According to r2SCAN+rVV10, a single Ir adatom on 1L-WS2 has a nearest-neighbor S distance at the lowest-energy site of 2.22 Å, an adatom height at the lowest-energy site, relative to the outermost atom of the clean surface of 1.14 Å, a Bader charge in the ground-state adsorption site of 0.15 e and a magnitude of the adatom's Hirshfeld magnetic moment (spin only) at the lowest-energy site of 0.63 μB.
According to r2SCAN+rVV10, an isolated Na adatom on a 1T-ZrS2 monolayer (remark: may depend on the cell and k-mesh) has a d_min(adatom–S) at the saddle point of the lowest-energy hopping path of 2.68 Å, an elevation above the unadsorbed surface's outermost atom at the activated state of the easiest hop of 1.91 Å, a net atomic charge from Bader analysis at the saddle of the easiest hop of 0.91 e and an unsigned Hirshfeld spin moment of the adatom in the transition state for the easiest hop of 0.00 μB.
According to r2SCAN+rVV10, a single Ge adatom on monolayer 1T-PtS2 (remark: the program warned about an electronic state) has a d_min(adatom–S) at the saddle point of the lowest-energy hopping path of 2.42 Å, an elevation above the unadsorbed surface's outermost atom at the activated state of the easiest hop of 1.72 Å, a net atomic charge from Bader analysis at the saddle of the easiest hop of 0.69 e and an unsigned Hirshfeld spin moment of the adatom in the transition state for the easiest hop of 0.16 μB.